Relaxed structures from a DFT study of these cases:
- an O vacancy with added 2 H near the interface of amorphous ZrO2 on amorphous SiO2
- an O vacancy near the interface of amorphous ZrO2 on amorphous SiO2

They can include metastable forms and reference structures, such as a clean host or a free molecule. Learned potentials proposed many of the starting structures, and made any amorphous part.

A periodic cell (H2O149Si35Zr40, charge +2), relaxed in r2SCAN:
226
Lattice="11 0 0 0 11 0 0 0 24.5741" pbc="T T T"
O 7.044 3.704 0.146
Zr 8.053 7.394 0.054
Si 8.014 2.382 0.219
Zr 3.268 10.755 0.263
O 0.759 8.667 0.489
O 1.221 3.297 0.561
Zr 4.34 7.571 0.917
O 7.056 1.251 0.96
O 9.322 2.817 1.115
Zr 10.645 4.669 1.152
O 1.569 0.275 1.34
O 6.251 8.018 1.258
Zr 10.773 10.302 1.271
O 8.745 5.832 1.376
O 9.025 8.716 1.413
Zr 7.256 10.077 1.504
O 3.966 0.848 1.911
O 3.332 9.213 1.984
O 9.072 0.141 2.062
Zr 2.254 2.155 2.089
O 0.597 5.969 2.358
O 4.19 3.323 2.487
O 3.436 6.661 2.515
Zr 5.685 1.929 2.715
O 0.244 1.686 3.045
O 7.397 2.998 3.024
Zr 7.849 4.994 3.007
O 0.205 9.117 2.999
O 5.835 10.775 2.974
Zr 9.269 1.919 3.16
O 9.793 4.189 3.255
Zr 1.695 7.692 3.268
O 7.546 9.13 3.349
O 1.736 3.669 3.436
Zr 9.348 8.275 3.459
O 5.917 5.404 3.616
Zr 3.713 10.46 3.565
Zr 3.872 4.985 3.676
O 2.608 1.081 4.019
O 8.281 6.583 4.234
Zr 0.326 5.071 4.4
O 8.192 0.607 4.457
O 10.903 7.163 4.56
O 2.711 8.802 4.625
O 5.402 1.675 4.686
O 2.171 6.027 4.695
Zr 6.715 10.102 4.917
Zr 1.119 2.062 5.015
O 9.934 2.388 5.294
O 4.705 10.182 5.296
O 3.838 3.827 5.403
O 9.204 9.065 5.413
O 6.179 8.175 5.544
O 0.237 0.212 5.566
O 7.514 4.348 5.601
Zr 6.538 6.172 5.6
O 4.477 6.266 5.628
O 1.216 3.904 5.896
O 10.118 5.325 6.141
Zr 9.204 0.418 6.19
Zr 4.191 8.348 6.24
Zr 4.423 2.11 6.36
Zr 9.862 7.365 6.381
O 2.353 1.504 6.726
Zr 8.987 3.658 6.662
Zr 2.767 5.16 6.653
O 7.329 10.659 6.83
O 8.022 6.763 7.089
Zr 1.046 10.255 7.086
O 0.51 8.213 7.241
O 8.414 1.839 7.413
O 2.878 9.595 7.412
O 4.864 0.501 7.648
O 5.877 2.821 7.673
O 3.274 6.949 7.666
O 10.062 10.475 7.862
O 3.377 3.654 8.026
O 1.222 5.572 8.06
O 5.117 8.743 8.065
O 0.085 2.975 8.23
O 5.802 5.702 8.215
Zr 6.732 0.943 8.354
Zr 1.89 2.211 8.692
O 8.795 4.226 8.686
O 1.322 0.232 8.848
Zr 1.648 7.46 8.846
Zr 7.793 6.084 8.994
Zr 3.961 10.326 9.085
Zr 5.11 3.967 9.287
Zr 10.877 4.642 9.336
O 9.829 6.558 9.284
Zr 4.866 7.301 9.438
O 3.537 1.435 9.688
O 3.165 8.448 9.812
O 6.049 10.485 9.8
Zr 10.384 10.628 9.843
O 8.409 1.055 9.932
O 6.937 7.639 9.878
O 0.478 8.897 9.908
O 6.025 2.316 10.233
O 3.847 5.606 10.154
O 6.834 4.747 10.359
O 1.48 3.58 10.466
O 1.079 6.243 10.585
Zr 8.004 3.152 10.699
H 8.072 0.664 10.792
O 9.082 9.25 10.782
O 10.999 1.041 11.036
O 9.9 3.843 11.06
Zr 10.389 7.582 11.091
H 4.02 3.615 11.219
Zr 7.041 9.295 11.157
O 5.099 8.283 11.417
O 3.829 10.568 11.424
Zr 4.248 1.617 11.599
Zr 2.52 5.128 11.645
Zr 0.264 2.663 12.075
O 8.898 6.594 12.055
O 7.497 10.979 12.178
Si 4.177 9.269 12.338
O 2.453 1.998 12.525
O 7.997 2.48 12.542
O 0.426 7.676 12.746
O 5.574 1.595 13.03
Si 7.149 1.227 13.159
O 1.01 4.38 13.204
O 3.495 5.888 13.183
O 7.279 8.217 13.156
O 2.962 8.65 13.192
Si 8.385 7.034 13.505
O 5.284 9.759 13.465
O 0.345 1.82 13.885
Si 1.905 1.45 14
O 2.134 10.881 14.079
Si 0.093 7.584 14.319
Si 6.167 8.687 14.309
O 7.691 5.868 14.369
O 9.484 7.788 14.43
O 9.649 4.195 14.451
Si 2.35 9.366 14.532
Si 4.329 6.05 14.564
O 5.341 7.341 14.556
O 7.555 0.883 14.675
Si 0.239 4.597 14.671
O 5.08 4.625 14.782
O 0.46 6.165 14.966
O 0.962 8.732 15.037
O 2.78 2.215 15.089
Si 8.393 4.762 15.344
O 7.037 9.403 15.459
O 3.419 9.302 15.736
O 7.22 3.785 15.916
O 3.481 6.308 15.934
Si 7.68 10.863 15.911
O 0.677 3.839 16.017
Si 5.605 3.916 16.156
O 4.934 2.467 16.456
O 9.207 10.899 16.458
Si 3.384 2.019 16.58
O 9.112 5.452 16.606
O 3.08 0.515 17.049
O 0.297 1.42 17.076
O 6.8 0.326 17.175
Si 3.37 9.951 17.225
Si 0.881 2.934 17.341
O 5.087 4.844 17.397
Si 4.218 6.228 17.392
O 2.487 2.925 17.58
O 5.327 7.386 17.62
Si 9.993 0.648 17.676
O 4.77 9.875 17.942
Si 8.92 5.722 18.182
O 2.373 9.088 18.151
O 7.617 6.577 18.42
Si 6.188 10.427 18.358
O 9.135 1.8 18.465
O 3.114 6.502 18.543
O 0.144 3.471 18.684
O 10.197 6.548 18.696
O 7.051 9.091 18.684
Si 6.455 7.582 18.769
O 10.336 10.548 18.814
O 8.695 4.34 18.977
Si 2.597 7.895 19.238
Si 9.672 3.105 19.283
O 6.02 0.322 19.668
O 1.202 7.622 19.931
Si 10.669 7.225 20.073
O 5.915 7.212 20.256
Si 9.867 10.182 20.324
O 3.619 8.384 20.415
O 9.846 8.574 20.455
O 8.406 10.757 20.702
Si 7.005 0.526 20.91
O 9.664 2.88 20.903
O 7.196 2.111 21.06
O 10.495 6.138 21.276
Si 4.721 7.572 21.287
O 10.918 10.885 21.349
Si 8.36 2.869 21.87
O 3.983 6.26 21.892
O 6.257 10.979 22.231
O 7.819 4.338 22.273
O 5.379 8.489 22.481
Si 0.422 0.334 22.802
O 0.994 1.867 22.803
Si 10.711 6.572 22.819
O 1.081 7.496 22.758
O 5.201 4.193 22.922
O 2.599 4.1 22.96
Si 3.88 5.131 23.064
Si 6.091 9.745 23.224
O 1.712 10.281 23.155
O 8.552 2.065 23.288
O 9.47 7.461 23.305
Si 6.68 4.619 23.4
Si 1.971 2.807 23.712
Si 1.599 8.665 23.706
O 6.729 6.161 23.805
O 10.837 5.359 23.895
O 10.41 0.035 24.004
O 7.488 9.375 23.978
O 3.177 8.625 24.087
O 3.08 1.797 24.351
O 3.892 5.912 24.481
O 5.242 10.243 24.543

A periodic cell (H2O149Si35Zr40, charge +2), relaxed in r2SCAN:
226
Lattice="11 0 0 0 11 0 0 0 24.5741" pbc="T T T"
O 7.037 3.706 0.131
Zr 8.041 7.384 0.077
Si 8.008 2.392 0.22
Zr 3.27 10.761 0.263
O 0.761 8.677 0.5
O 1.216 3.307 0.568
Zr 4.332 7.571 0.922
O 7.053 1.261 0.966
O 9.315 2.826 1.118
Zr 10.629 4.671 1.166
O 1.573 0.284 1.33
O 6.242 8.019 1.252
Zr 10.774 10.319 1.275
O 9.026 8.737 1.398
O 8.723 5.871 1.463
Zr 7.25 10.085 1.495
O 3.969 0.856 1.912
O 3.328 9.219 1.984
O 9.064 0.147 2.057
Zr 2.254 2.156 2.089
O 0.62 5.95 2.35
O 4.196 3.335 2.505
O 3.439 6.664 2.525
Zr 5.686 1.937 2.73
O 0.239 1.668 3.037
O 7.393 3.018 3.03
O 0.201 9.128 2.997
O 5.825 10.772 2.98
Zr 7.856 5.012 3.118
Zr 9.265 1.924 3.151
O 9.806 4.185 3.268
Zr 1.684 7.693 3.263
O 7.524 9.11 3.327
Zr 9.337 8.273 3.425
O 1.734 3.649 3.455
Zr 3.711 10.461 3.566
Zr 3.881 4.993 3.696
O 5.917 5.429 3.677
O 2.594 1.067 4.005
O 8.304 6.617 4.334
O 8.163 0.61 4.434
Zr 0.346 5.062 4.402
O 10.903 7.158 4.518
O 2.709 8.795 4.625
O 5.391 1.677 4.696
O 2.174 6.022 4.703
Zr 6.703 10.082 4.905
Zr 1.125 2.046 5.018
O 9.95 2.369 5.274
O 4.694 10.184 5.311
O 3.868 3.838 5.428
O 9.192 9.095 5.364
O 0.247 0.198 5.606
O 7.56 4.367 5.574
O 6.154 8.162 5.555
Zr 6.506 6.165 5.691
O 4.446 6.283 5.662
O 1.23 3.892 5.909
Zr 9.193 0.396 6.149
O 10.138 5.328 6.138
Zr 4.155 8.359 6.244
Zr 9.811 7.358 6.317
Zr 4.446 2.111 6.392
O 2.387 1.526 6.717
Zr 9.022 3.642 6.656
Zr 2.765 5.152 6.67
O 7.302 10.651 6.814
O 8.02 6.765 7.124
Zr 0.948 10.195 7.141
O 0.47 8.146 7.211
O 8.416 1.824 7.358
O 2.815 9.602 7.475
O 4.874 0.5 7.698
O 5.919 2.805 7.705
O 3.252 6.952 7.684
O 9.933 10.376 7.828
O 3.4 3.64 8.031
O 1.229 5.55 8.108
O 5.1 8.732 8.069
O 0.053 3.006 8.201
O 5.802 5.697 8.177
Zr 6.783 0.911 8.366
Zr 1.856 2.218 8.64
O 8.8 4.215 8.662
O 1.087 0.331 8.802
Zr 1.613 7.461 8.851
Zr 7.796 6.036 9.01
Zr 3.983 10.296 9.1
Zr 5.114 3.939 9.3
Zr 10.856 4.637 9.361
O 9.802 6.525 9.362
Zr 4.824 7.261 9.417
O 3.418 1.343 9.691
O 3.143 8.418 9.83
O 0.4 8.927 9.835
O 6.067 10.423 9.839
Zr 10.219 10.691 9.819
O 8.372 1.087 9.913
O 6.905 7.591 9.902
O 3.85 5.571 10.152
O 5.925 2.264 10.279
O 6.839 4.668 10.311
O 1.451 3.56 10.46
O 1.08 6.266 10.625
Zr 8.013 3.03 10.672
O 9.016 9.25 10.811
O 10.903 0.962 11.135
O 9.875 3.774 11.061
Zr 10.396 7.629 11.106
Zr 6.989 9.188 11.148
H 3.967 3.577 11.201
H 7.943 0.482 11.355
O 5.062 8.203 11.428
O 3.832 10.525 11.42
Zr 4.214 1.59 11.569
Zr 2.501 5.106 11.641
Zr 0.265 2.621 12.073
O 8.947 6.599 12.105
O 7.535 0.053 12.177
Si 4.176 9.231 12.337
O 2.429 1.969 12.524
O 7.905 2.53 12.583
O 0.413 7.804 12.766
O 5.498 1.548 13.064
Si 7.078 1.294 13.216
O 1 4.368 13.184
O 3.482 5.876 13.172
O 7.312 8.218 13.175
O 2.991 8.644 13.244
O 5.349 9.743 13.396
Si 8.423 7.043 13.548
O 0.342 1.826 13.91
Si 1.898 1.443 14.014
O 2.123 10.873 14.109
Si 0.108 7.617 14.337
Si 6.177 8.673 14.307
O 9.641 4.195 14.448
O 7.704 5.894 14.412
O 5.331 7.34 14.532
O 9.5 7.813 14.486
Si 0.233 4.596 14.649
Si 4.317 6.048 14.55
Si 2.373 9.369 14.575
O 7.513 0.864 14.689
O 5.076 4.629 14.778
O 0.465 6.168 14.915
O 2.785 2.214 15.09
O 1.004 8.714 15.104
Si 8.399 4.76 15.358
O 7.017 9.394 15.475
O 3.466 9.332 15.761
O 7.213 3.787 15.917
O 3.471 6.319 15.917
Si 7.65 10.855 15.937
O 0.68 3.855 16.003
Si 5.598 3.929 16.158
O 4.925 2.484 16.469
O 9.175 10.913 16.475
Si 3.375 2.031 16.588
O 9.133 5.417 16.627
O 3.074 0.53 17.066
O 0.275 1.439 17.07
O 6.751 0.321 17.181
Si 0.864 2.954 17.331
Si 3.364 9.967 17.256
O 5.082 4.869 17.39
Si 4.204 6.247 17.378
O 2.47 2.939 17.578
O 5.305 7.415 17.602
Si 9.977 0.666 17.683
O 4.732 9.892 18.033
O 2.345 9.091 18.146
Si 8.904 5.726 18.192
O 7.589 6.581 18.371
Si 6.169 10.435 18.39
O 9.118 1.818 18.471
O 3.099 6.511 18.528
O 0.121 3.497 18.668
O 10.166 6.566 18.712
O 7.04 9.098 18.688
Si 6.438 7.588 18.753
O 10.33 10.568 18.817
O 8.672 4.357 19.008
Si 2.58 7.898 19.234
Si 9.66 3.122 19.289
O 6.033 0.344 19.689
O 1.191 7.613 19.933
Si 10.655 7.235 20.087
O 5.899 7.208 20.237
Si 9.873 10.2 20.332
O 3.605 8.386 20.407
O 9.848 8.592 20.465
O 8.414 10.773 20.716
Si 7.016 0.544 20.931
O 9.675 2.889 20.907
O 7.204 2.129 21.072
O 10.476 6.151 21.29
Si 4.712 7.578 21.277
O 10.93 10.902 21.347
Si 8.373 2.884 21.879
O 3.975 6.27 21.89
O 6.267 10.994 22.248
O 7.828 4.353 22.272
O 5.377 8.505 22.459
Si 0.427 0.343 22.806
O 0.997 1.875 22.811
Si 10.69 6.585 22.834
O 1.067 7.5 22.772
O 5.199 4.203 22.904
O 2.594 4.11 22.963
Si 3.878 5.138 23.061
Si 6.09 9.746 23.223
O 1.714 10.285 23.158
O 8.562 2.075 23.293
O 9.452 7.478 23.318
Si 6.677 4.624 23.391
Si 1.969 2.818 23.721
Si 1.596 8.67 23.714
O 6.727 6.165 23.8
O 10.798 5.369 23.91
O 10.41 0.04 24.002
O 7.481 9.368 23.98
O 3.176 8.626 24.086
O 3.082 1.812 24.359
O 3.895 5.914 24.48
O 5.242 10.245 24.542

A periodic cell (H2O149Si35Zr40), relaxed in r2SCAN:
226
Lattice="11 0 0 0 11 0 0 0 24.5741" pbc="T T T"
O 6.972 3.558 0.123
Zr 7.983 7.328 0.122
Si 8.004 2.28 0.176
Zr 3.166 10.709 0.239
O 0.602 8.606 0.448
O 1.137 3.267 0.557
O 7.052 1.129 0.903
Zr 4.264 7.561 0.909
O 9.31 2.737 1.045
Zr 10.555 4.67 1.16
O 1.458 0.249 1.306
O 8.668 5.721 1.339
O 6.189 8.015 1.3
Zr 10.703 10.238 1.298
O 8.943 8.624 1.526
Zr 7.26 9.996 1.627
O 3.862 0.814 1.864
O 3.256 9.204 1.957
O 9.064 0.134 2.112
Zr 2.167 2.125 2.08
O 4.149 3.298 2.344
O 0.537 5.954 2.365
Zr 5.633 1.889 2.477
O 3.379 6.648 2.472
O 7.355 2.952 2.906
O 5.713 10.638 2.89
Zr 7.742 4.946 3.044
O 0.215 9.085 3.022
O 0.233 1.672 3.061
Zr 9.265 1.932 3.181
O 9.761 4.156 3.219
Zr 1.698 7.647 3.312
O 1.732 3.65 3.41
O 5.84 5.483 3.457
Zr 3.864 4.897 3.605
O 7.656 9.377 3.567
Zr 3.679 10.453 3.569
Zr 9.355 8.345 3.671
O 2.607 1.091 4.019
O 8.207 6.676 4.124
O 5.453 1.563 4.406
Zr 0.309 5.04 4.401
O 8.223 0.731 4.568
O 2.218 5.985 4.643
O 2.83 8.756 4.602
O 10.965 7.123 4.669
Zr 1.114 2.072 5.048
Zr 6.548 10.498 5.009
O 9.984 2.459 5.298
O 3.952 3.833 5.33
O 7.419 4.46 5.325
Zr 6.609 6.411 5.54
O 6.087 8.411 5.488
O 4.5 10.463 5.494
O 0.286 0.181 5.585
O 9.37 8.976 5.631
O 4.561 6.358 5.699
O 1.276 3.912 5.883
O 10.013 5.231 6.023
Zr 4.496 1.87 6.196
Zr 9.3 0.316 6.26
Zr 4.193 8.393 6.315
Zr 8.784 3.686 6.51
Zr 2.849 5.181 6.58
Zr 10.012 7.273 6.602
O 2.284 1.467 6.759
O 7.502 10.463 6.882
O 8 6.694 7.11
O 8.385 1.837 7.308
O 0.445 8.537 7.292
Zr 1.249 10.618 7.262
O 5.849 2.908 7.548
O 2.792 9.417 7.559
O 1.022 5.87 7.669
O 3.356 6.875 7.777
Zr 6.632 0.916 8.037
O 3.39 3.828 8.015
O 10.401 10.919 8.047
O 4.441 0.801 8.063
O 5.088 8.796 8.153
O 0.455 2.941 8.388
O 5.814 5.736 8.381
O 9.005 4.262 8.512
Zr 1.644 7.655 8.676
Zr 2.261 2.309 8.855
O 9.847 6.735 9.101
O 1.952 0.316 9.182
Zr 5.23 3.887 9.22
Zr 0.031 4.711 9.157
Zr 7.815 6.06 9.157
Zr 3.979 10.236 9.254
Zr 4.808 7.231 9.54
O 6.09 10.59 9.689
O 8.622 0.913 9.825
O 6.839 7.629 9.935
O 3.11 8.39 9.922
O 0.468 8.953 10.011
O 6.325 2.12 10.091
Zr 10.282 10.758 10.062
O 3.859 2.551 10.233
O 7.028 4.441 10.196
O 1.088 6.266 10.246
H 6.131 1.18 10.319
Zr 8.334 2.815 10.445
O 3.985 5.558 10.467
O 1.549 3.722 10.63
O 10 3.941 10.922
O 9.116 9.221 10.863
Zr 10.471 7.534 10.995
Zr 7.088 9.456 10.997
O 10.982 1.063 11.328
O 5.055 8.644 11.402
O 8.684 6.458 11.515
O 4.008 10.967 11.502
Zr 2.429 5.477 11.852
Zr 0.305 2.859 12.034
Zr 4.048 2.022 12.107
O 7.25 10.926 12.308
O 8.233 2.367 12.384
Si 4.212 9.611 12.408
H 3.549 3.926 12.469
O 0.864 6.968 12.53
O 2.187 1.739 12.788
Si 8.324 6.917 13.016
O 7.226 8.151 12.958
Si 7.241 1.313 13.133
O 5.723 1.922 13.116
O 2.784 9.23 13.067
O 1.042 4.392 13.281
O 3.449 6.345 13.374
O 9.709 7.651 13.508
O 5.224 9.784 13.691
Si 0.211 7.161 14.015
O 7.797 5.827 14.063
O 0.226 2.365 14.222
Si 6.306 8.711 14.242
Si 1.546 1.434 14.269
O 1.171 10.884 14.375
Si 2.003 9.505 14.469
O 7.706 1.006 14.658
O 9.517 4.025 14.72
Si 4.341 6.267 14.7
O 5.536 7.395 14.747
Si 0.162 4.227 14.756
O 4.923 4.747 14.836
O 0.919 8.374 14.775
O 0.166 5.904 14.968
O 7.362 9.424 15.242
O 2.726 1.85 15.269
Si 8.301 4.895 15.31
O 3.056 9.589 15.673
Si 7.904 10.882 15.788
O 7.112 3.95 15.889
Si 5.513 3.962 16.135
O 3.563 6.533 16.116
O 0.687 3.87 16.265
O 9.442 10.905 16.323
O 4.953 2.454 16.358
O 8.743 5.873 16.529
Si 3.464 1.935 16.713
O 7.067 0.209 17.129
O 0.49 1.354 17.154
Si 3.482 9.937 17.181
O 5.044 9.65 17.338
O 3.367 0.518 17.45
Si 0.996 2.889 17.499
O 4.958 4.739 17.457
Si 10.134 0.581 17.632
Si 4.251 6.198 17.553
O 2.607 2.922 17.665
O 5.486 7.174 17.871
Si 8.946 5.766 18.128
O 2.64 9.062 18.232
Si 6.288 10.248 18.151
O 9.233 1.707 18.392
O 8.87 4.229 18.581
O 10.296 6.512 18.603
O 3.162 6.467 18.718
O 7.135 8.963 18.67
O 10.396 10.452 18.764
O 0.276 3.291 18.895
O 7.766 6.45 18.947
Si 6.571 7.481 19.011
Si 9.701 3.025 19.221
Si 2.655 7.889 19.349
O 5.919 0.108 19.468
O 1.185 7.697 19.904
Si 10.67 7.201 20.019
Si 9.826 10.129 20.255
O 9.795 8.521 20.39
O 5.958 7.293 20.49
O 8.345 10.712 20.506
O 3.611 8.368 20.581
Si 6.883 0.346 20.747
O 9.437 2.874 20.815
O 7.009 1.932 20.992
O 10.457 6.114 21.216
O 10.786 10.86 21.343
Si 4.684 7.514 21.454
Si 8.148 2.756 21.793
O 3.924 6.156 21.893
O 6.191 10.676 22.035
O 7.582 4.213 22.202
O 0.955 7.487 22.713
O 5.286 8.314 22.746
Si 0.284 0.293 22.813
O 0.844 1.833 22.802
Si 10.602 6.533 22.787
O 2.469 4.057 22.944
O 5.061 4.104 23.022
Si 3.757 5.066 23.102
O 1.583 10.245 23.132
O 8.443 1.976 23.202
O 9.323 7.378 23.268
Si 6.043 9.668 23.267
Si 6.562 4.521 23.436
Si 1.846 2.76 23.705
Si 1.47 8.634 23.691
O 10.762 5.329 23.861
O 6.667 6.05 23.876
O 7.433 9.343 24.036
O 10.283 10.976 24.014
O 3.04 8.593 24.088
O 2.973 1.745 24.288
O 5.125 10.298 24.449
O 3.758 5.896 24.481

A periodic cell (H2O149Si35Zr40), relaxed in r2SCAN:
226
Lattice="11 0 0 0 11 0 0 0 24.5741" pbc="T T T"
O 7.01 3.681 0.075
Zr 8.034 7.347 0.084
Si 7.976 2.368 0.173
Zr 3.25 10.793 0.218
O 0.676 8.714 0.442
O 1.183 3.274 0.535
O 7.018 1.257 0.937
Zr 4.303 7.611 0.88
O 9.296 2.797 1.046
O 1.562 0.306 1.245
Zr 10.596 4.673 1.164
O 6.228 7.997 1.198
Zr 10.754 10.358 1.269
O 9.019 8.721 1.378
O 8.697 5.857 1.473
Zr 7.246 10.076 1.484
O 3.947 0.884 1.867
O 9.024 0.145 2.016
O 3.314 9.246 1.96
Zr 2.218 2.158 2.08
O 0.613 5.954 2.306
O 4.187 3.374 2.471
O 3.459 6.697 2.487
Zr 5.675 1.96 2.666
O 5.817 10.765 2.936
O 0.214 1.59 2.974
O 7.382 3.041 2.998
O 0.222 9.16 2.955
Zr 9.254 1.933 3.127
O 9.82 4.171 3.227
Zr 7.861 5.039 3.221
Zr 1.714 7.726 3.265
O 7.519 9.094 3.301
O 1.649 3.607 3.411
Zr 9.36 8.294 3.422
Zr 3.735 10.477 3.554
Zr 3.959 5.04 3.684
O 5.94 5.491 3.702
O 2.584 1.065 3.978
O 8.183 0.618 4.39
Zr 0.366 5.083 4.369
O 8.384 6.666 4.353
O 10.967 7.204 4.492
O 5.37 1.66 4.606
O 2.212 6.028 4.637
O 2.76 8.808 4.6
Zr 6.721 10.086 4.882
Zr 1.118 2.055 5.01
O 9.986 2.391 5.216
O 9.21 9.133 5.329
O 4.709 10.213 5.314
O 3.881 3.845 5.362
O 7.638 4.446 5.521
O 0.269 0.207 5.604
O 6.174 8.175 5.567
O 4.458 6.319 5.677
O 1.267 3.915 5.856
Zr 6.544 6.202 5.868
Zr 9.221 0.386 6.124
O 10.187 5.383 6.091
Zr 4.445 2.078 6.323
Zr 9.875 7.419 6.322
Zr 4.183 8.403 6.298
Zr 9.098 3.682 6.648
Zr 2.806 5.196 6.622
O 2.349 1.507 6.729
O 7.328 10.661 6.747
O 8.108 6.847 7.168
O 0.499 8.295 7.176
O 8.441 1.869 7.258
Zr 0.996 10.401 7.254
O 5.938 2.804 7.494
O 2.783 9.576 7.587
O 4.854 0.542 7.691
O 3.368 6.942 7.752
O 9.959 10.418 7.831
O 3.448 3.735 7.983
O 1.259 5.682 7.982
O 0.111 3.126 8.11
O 5.918 5.83 8.114
O 5.143 8.77 8.069
Zr 6.814 0.967 8.303
O 8.876 4.319 8.583
Zr 1.95 2.354 8.668
Zr 1.684 7.633 8.762
O 0.966 0.543 8.915
Zr 7.84 6.102 9.111
Zr 5.282 3.864 9.224
Zr 4.113 10.391 9.24
Zr 10.918 4.726 9.278
O 9.873 6.647 9.309
Zr 4.89 7.345 9.437
H 3.12 5.27 9.608
O 8.515 1.089 9.724
O 3.36 1.326 9.688
O 6.198 10.453 9.678
O 6.897 7.63 9.943
O 3.208 8.495 9.867
O 0.464 8.994 9.881
Zr 10.178 10.803 9.879
O 6.137 2.196 10.051
O 3.781 5.598 10.241
O 6.924 4.634 10.296
O 1.469 3.61 10.429
O 1.133 6.332 10.425
Zr 8.089 2.913 10.644
O 9.118 9.261 10.86
O 9.933 3.824 10.98
Zr 10.484 7.62 11.043
Zr 7.091 9.396 11.134
O 10.715 0.955 11.402
O 4.104 10.759 11.432
O 5.109 8.406 11.479
Zr 4.102 2.011 11.578
O 8.86 6.574 11.806
Zr 0.323 2.689 11.966
Zr 2.267 5.497 12.046
H 3.475 3.895 12.195
O 7.27 10.923 12.347
Si 4.233 9.464 12.38
O 7.995 2.429 12.522
O 2.221 1.725 12.586
O 0.702 7.059 12.694
O 5.502 1.832 12.976
O 7.28 8.169 13.11
O 2.81 9.065 13.053
Si 7.016 1.292 13.168
O 0.984 4.391 13.193
Si 8.382 6.953 13.286
O 3.432 6.282 13.432
O 5.225 9.742 13.666
Si 1.695 1.415 14.105
O 0.333 2.33 14.135
O 9.622 7.639 14.082
O 7.733 5.778 14.169
Si 0.179 7.178 14.243
Si 6.272 8.711 14.323
O 1.326 10.864 14.285
Si 2.084 9.451 14.46
O 7.426 1.021 14.722
O 9.542 4.009 14.673
Si 0.183 4.163 14.742
Si 4.356 6.223 14.755
O 5.502 7.383 14.791
O 4.978 4.724 14.875
O 0.994 8.375 14.927
O 0.335 5.817 15.041
O 2.793 1.877 15.168
Si 8.329 4.829 15.353
O 7.252 9.448 15.372
O 3.184 9.538 15.626
Si 7.777 10.934 15.847
O 7.156 3.891 15.97
O 0.646 3.74 16.249
Si 5.55 3.921 16.174
O 3.564 6.467 16.16
O 9.344 10.997 16.294
O 4.99 2.415 16.361
Si 3.485 1.907 16.631
O 8.852 5.777 16.564
O 7.015 0.244 17.238
O 0.49 1.261 17.189
Si 3.489 9.905 17.156
O 3.357 0.488 17.361
Si 1.011 2.796 17.489
O 4.976 4.689 17.497
O 5.026 9.607 17.452
Si 10.082 0.569 17.628
O 2.622 2.871 17.604
Si 4.283 6.154 17.586
O 5.539 7.123 17.857
Si 9.022 5.747 18.166
O 2.588 9.039 18.169
Si 6.266 10.239 18.235
O 9.242 1.719 18.422
O 10.364 6.519 18.627
O 8.937 4.242 18.703
O 3.203 6.468 18.748
O 7.144 8.961 18.714
O 10.278 10.404 18.737
O 0.337 3.234 18.9
O 7.832 6.469 18.934
Si 6.608 7.46 19.005
Si 9.768 3.004 19.265
Si 2.679 7.906 19.324
O 5.892 0.077 19.562
O 1.235 7.719 19.947
Si 10.723 7.211 20.044
Si 9.807 10.121 20.268
O 9.833 8.515 20.433
O 5.983 7.245 20.479
O 3.676 8.432 20.505
O 8.324 10.669 20.602
Si 6.888 0.376 20.796
O 7.072 1.965 20.949
O 9.532 2.828 20.863
O 10.533 6.121 21.24
O 10.81 10.897 21.294
Si 4.707 7.56 21.409
Si 8.201 2.765 21.786
O 3.901 6.242 21.885
O 7.645 4.237 22.14
O 6.163 10.828 22.129
O 0.924 1.872 22.75
O 5.306 8.396 22.679
Si 0.346 0.337 22.752
Si 10.664 6.566 22.802
O 1.033 7.495 22.758
O 2.507 4.115 22.938
O 5.106 4.185 22.936
Si 3.793 5.127 23.073
O 1.64 10.288 23.069
O 8.426 2.001 23.217
Si 6.613 4.588 23.348
O 9.398 7.436 23.255
Si 6.072 9.706 23.258
Si 1.907 2.795 23.675
O 6.746 6.124 23.741
Si 1.529 8.701 23.677
O 10.76 5.356 23.884
O 10.357 0.056 23.972
O 7.488 9.374 23.967
O 3.104 8.676 24.071
O 3.063 1.796 24.234
O 3.822 5.937 24.467
O 5.24 10.268 24.552
